DFT results

Compound & Case & Theory & Remark & Result \\
\hline
bare GaN(11-20) & reaction C3H8(g) → CH(CH3)2* + H* (dissociative adsorption; CH(CH3)2 goes to the Ga atom and H to the N atom) at two bonded surface atoms (bare Ga and bare N), A_cell = 1.14 nm² & HSE06-D3(BJ)//r2SCAN+rVV10 & not checked against measurements & energy of adsorption of the unreacted species (exothermic taken as negative) -0.56 eV; reaction energy ΔE (separated reactants → product) -0.95 eV \\
Ge(110):H & reaction GaCH3(g) + H* → GaH(CH3)* (insertion in a surface bond) at a surface Ge atom, in-plane supercell area 1.36 nm² & r2SCAN+rVV10 & not checked against measurements & precursor-state adsorption energy before reaction (negative = bound) -0.39 eV; reaction energy from separated reactants to product -1.58 eV \\
α-cristobalite SiO2(101) surface with a single-silanol density of 4.9 nm⁻² & reaction O-Cu(acac)* + HCOOH → O-Cu(O2CH)* + Hacac (co-reactant's ligand exchange; following O-H* + Cu(acac)2 → O-Cu(acac)* + Hacac; the grafted Cu is bonded to one O of the surface), in-plane supercell area 1.63 nm² & ωB97M-V//r2SCAN+rVV10 & not checked against measurements & precursor-state adsorption energy before reaction (negative = bound) -1.01 eV; energy change on going from the separated reactants to the separated products 1.08 eV; reaction energy at the most stable site found, from separated reactants to separated products 0.53 eV; product-complex energy relative to the separated reactants (products adsorbed, not yet desorbed) -0.22 eV; desorption energy of the gas-phase product 1.29 eV \\
bare amorphous HfO2 & etch step COF2(g) → COF (on 1 Hf and 1 O) + F (on 2 Hf), with the surface's O-Hf formed, and Hf-O and O-Hf parted (COF2 breaking its C-F bond), 1.19 nm² cell & ωB97M-V//r2SCAN+rVV10 & not checked against measurements; one patch of a glass that a learned potential made & adsorption energy of the unreacted molecule (negative = exothermic) -1.18 eV; reaction energy relative to the separated reactants -2.95 eV \\
H-terminated Si(100)-(2×1) with one H per dimer atom & reaction Si-H* + Al(acac)3 → Si-Al(acac)2* + Hacac (ligand exchange on a hydrogen-ended surface), A_cell = 1.18 nm² & HSE06-D3(BJ)//r2SCAN+rVV10 with a ωB97M-V cluster correction & not checked against measurements & energy of adsorption of the unreacted species (exothermic taken as negative) -0.83 eV; final-state energy with the by-product desorbed, referenced to the isolated reactants 1.26 eV; reaction energy ΔE from non-interacting reactants to adsorbed products, desorption not included 1.30 eV \\
diamond(111):H & reaction NH2(g) + H* → NH3(g) (abstraction by a radical) at a surface C atom, in-plane supercell area 0.88 nm² & HSE06-D3(BJ)//r2SCAN+rVV10 & not checked against measurements & precursor-state adsorption energy before reaction (negative = bound) -0.15 eV; energy change on going from the separated reactants to the separated products -0.40 eV; product-complex energy relative to the separated reactants (products adsorbed, not yet desorbed) -0.63 eV; desorption energy of the gas-phase product 0.22 eV \\
bare In0.5Ga0.5As(110) & etch step *GaCl + HCl(g) → *GaCl-Cl + H (on 1 As), where Cl is shared with In (HCl splitting its H-Cl bond; once the site has reacted with 1 HCl), 1.46 nm² cell & HSE06-D3(BJ)//r2SCAN+rVV10 & not checked against measurements; the alloy is an ordered stand-in & adsorption energy of the pre-reaction complex (negative if exothermic) -0.79 eV; product energy relative to the separated reactants -0.38 eV \\
RuO2(110) at zero adsorbate coverage & etch step CCl4(g) → CCl3 (on 1 Ru) + Cl (on 1 Ru), where the CCl3 is held only through its Cl, with no bond from its C to the surface (CCl4 breaking its C-Cl bond), 1.18 nm² slab cell & rev-vdW-DF2//r2SCAN+rVV10 & not checked against measurements; its electronic state is in doubt; r2SCAN+rVV10's magnetism here may be an artefact & adsorption energy of the unreacted molecule (negative = exothermic) -1.10 eV \\
(2×1) Si0.5Ge0.5(100) with one fluorine atom chemisorbed on each atom of the surface dimers & etch step F2(g) → F (on a further Ge and a further Ge) + F (on the site's own Ge), with the surface's Ge-Ge and Ge-F parted, and Ge-F formed (the first reaction of F2 near the Ge-Ge back bond of (*Ge)(*Si)GeF2; once the site has reacted with 1 F2), at a site with one Ge that starts bonded to F at 1.72, F at 1.78, Si at 2.40 and Ge at 2.43 Å, 1.22 nm² cell & HSE06-D3(BJ)//r2SCAN+rVV10 & not checked against measurements; one random arrangement of the alloy & adsorption energy of the pre-reaction complex (negative if exothermic) -0.05 eV; product energy relative to the separated reactants -5.18 eV \\
TiN(100) surface, no adsorbates or surface termination groups & reaction TiCl4 → TiCl3* + Cl* (dissociative adsorption), in-plane supercell area 1.16 nm² & RPBE//r2SCAN+rVV10 & not checked against measurements & precursor-state adsorption energy before reaction (negative = bound) -2.08 eV \\
clean Rh(111) & reaction Ta(NMe2)5 → Ta(NMe2)4* + NMe2* (dissociative adsorption), in-plane supercell area 0.99 nm² & RPBE//r2SCAN+rVV10 & not checked against measurements; its electronic state is in doubt; r2SCAN+rVV10's magnetism here may be an artefact & precursor-state adsorption energy before reaction (negative = bound) 2.43 eV; reaction energy from separated reactants to product 2.43 eV; E(product, best site found) − E(separated reactants) 1.58 eV \\
α-Al2O3(0001) hydroxylated to 5.1 terminal OH/nm² and 5.1 bridging OH/nm² & reaction O-H* + Si2Cl6 → O-Si(SiCl3)Cl2* + HCl (first ligand exchange; SiCl3 = trichlorosilyl), A_cell = 1.37 nm² & HSE06-D3(BJ)//r2SCAN+rVV10 & not checked against measurements & energy of adsorption of the unreacted species (exothermic taken as negative) -0.68 eV; final-state energy with the by-product desorbed, referenced to the isolated reactants -0.96 eV; reaction energy from separated reactants to separated products at the most favorable site found -1.04 eV; reaction energy ΔE from non-interacting reactants to adsorbed products, desorption not included -1.22 eV; E_des of the gas-phase product 0.26 eV \\
bare bixbyite Sc2O3(111) & ligand transfer O* + SF4 → O-SF3* + F*, which hands F to a top Sc atom (originally bonded to 5 O), 1.67 nm² cell & r2SCAN+rVV10 & not checked against measurements & adsorption energy of the unreacted molecule (negative = exothermic) -1.14 eV \\
beta-Si3N4 (0001) surface bearing 6.0 NH2 and 6.0 NH per nm² & etch step (*N)HfF3 + HCl(g) → *NH + HfClF3(g) (HCl breaking the last Hf-N back bond; once the site has reacted with 2 HF; Hf in place of the reacting Si atom; the site also has a dative bond to *NH2), 1.50 nm² slab cell & ωB97M-V//r2SCAN+rVV10 & not checked against measurements; a proton is already shared or passed in the adsorbed state & adsorption energy of the unreacted molecule (negative = exothermic) -1.02 eV \\
bare amorphous InGaZnO4 & etch step F2(g) → F (on 1 O) + F (on 2 Zn) (F2 breaking its F-F bond), 1.16 nm² cell & rev-vdW-DF2//r2SCAN+rVV10 & not checked against measurements; one patch of a glass that a learned potential made & adsorption energy of the pre-reaction complex (negative if exothermic) -0.16 eV \\
CdF2(111) & ligand transfer F* + AlCl(CH3)2 → Cl* + AlF(CH3)2, which hands Cl to a top Cd atom (originally bonded to 7 F), 1.50 nm² cell & HSE06-D3(BJ)//r2SCAN+rVV10 & not checked against measurements & adsorption energy of the unreacted molecule (negative = exothermic) -2.06 eV; energy change of reaction, separated reactants to products after desorption -1.06 eV \\
adsorbate-free m-ZrO2(-111) & ligand transfer O* + BF3 → O-BF2* + F*, which hands F to a top Zr atom (originally bonded to 6 O), 1.33 nm² slab cell & RPBE//r2SCAN+rVV10 & not checked against measurements & adsorption energy of the unreacted molecule (negative = exothermic) -1.18 eV \\
α-AlF3(11-20) & ligand transfer F* + AlCl(CH3)2 → Cl* + AlF(CH3)2, which hands Cl to a top Al atom (originally bonded to 5 F), 1.39 nm² cell & ωB97M-V//r2SCAN+rVV10 & not checked against measurements & adsorption energy of the unreacted molecule (negative = exothermic) -1.95 eV; energy change of reaction, separated reactants to products after desorption 0.02 eV; final-state energy before desorption, relative to the separated reactants -2.01 eV; desorption energy of the volatile product 2.03 eV \\
amorphous Si2N2O with 1.7 NH2, 3.4 OH and 3.4 NH per nm² & reaction NH2* + H2S → SH* + NH3 (surface group's replacement), A_cell = 1.18 nm² & HSE06-D3(BJ)//r2SCAN+rVV10 & not checked against measurements; one patch of a glass that a learned potential made & energy of adsorption of the unreacted species (exothermic taken as negative) -0.47 eV \\
clean anatase-TiO2(101) & reaction NH3 → NH2* + H* (dissociative adsorption), A_cell = 1.16 nm² & r2SCAN+rVV10 & not checked against measurements & energy of adsorption of the unreacted species (exothermic taken as negative) -1.29 eV; reaction energy ΔE (separated reactants → product) -0.05 eV; ΔEr (separated reactants → product) at the best site found -0.13 eV \\
fluorinated rutile SnO2(110), with 9.3 F per nm² & ligand transfer F* + Si(CH3)4 → CH3* + SiF(CH3)3, which hands CH3 to a top Sn atom (originally bonded to 5 O and 1 F), 1.29 nm² cell & RPBE//r2SCAN+rVV10 & not checked against measurements; sensitive to the slab's thickness & adsorption energy of the unreacted molecule (negative = exothermic) 0.15 eV; final-state energy before desorption, relative to the separated reactants 0.52 eV; reaction energy with the surface in its lowest-energy configuration found, separated reactants to separated products -0.97 eV \\
bixbyite In2O3(111) ALD starting surface with 3.4 bridging hydroxyls (OH) per nm² & reaction O-H* + MgCp2 → O-Mg(C5H5)* + CpH (first ligand exchange), in-plane supercell area 1.78 nm² & RPBE//r2SCAN+rVV10 & not checked against measurements & precursor-state adsorption energy before reaction (negative = bound) 0.44 eV; energy change on going from the separated reactants to the separated products -0.69 eV; product-complex energy relative to the separated reactants (products adsorbed, not yet desorbed) -0.49 eV; desorption energy of the gas-phase product -0.20 eV \\
otherwise H-covered InN(0001) & reaction InCH3(g) + NH2* → NH(InH(CH3))* (insertion in a surface bond) at a surface In atom, H on three top atoms in four, a neighbouring In bears H, 1.30 nm² cell & r2SCAN+rVV10 & not checked against measurements; the surface rearranged as it relaxed & precursor-state adsorption energy before reaction (negative = bound) -2.64 eV; reaction energy from separated reactants to product -1.06 eV \\
clean Al(111) & reaction AlHMe2 → AlMe2* + H* (dissociative adsorption), in-plane supercell area 1.10 nm² & r2SCAN+rVV10 & not checked against measurements & precursor-state adsorption energy before reaction (negative = bound) -1.23 eV; reaction energy from separated reactants to product -0.58 eV \\